cubic Cu [Fm-3m, cubic], C_i–S_Cu defect pair, supercell of 108 sites, d_pair = 3.43 Å, no host neighbors in common, CN(C–Cu) = 6 by DFT (r2SCAN) → V_rel(pair) − ΣV_rel(isolated defects) 1.1 Å3, largest displacement among the host lattice atoms 0.14 Å, q_Bader(C) -0.95 e, minimum C-Cu distance 1.90 Å, q_Bader(S) -0.73 e, minimum S-Cu distance 2.33 Å
Al [Fm-3m], Cu-S pair (Cu on Al's site and S off-centre on a vacant Al site), 108-site supercell, 3.11 Å apart, on lattice sites 2.82 Å apart, sharing no host neighbours, S beside 3 Al by DFT (r2SCAN) → V_rel(pair) − ΣV_rel(isolated defects) 1.4 Å3, largest displacement among the host lattice atoms 0.13 Å, q_Bader(Cu) -1.00 e, minimum Cu-Al distance 2.59 Å, off-center displacement of Cu 0.27 Å, q_Bader(S) -1.76 e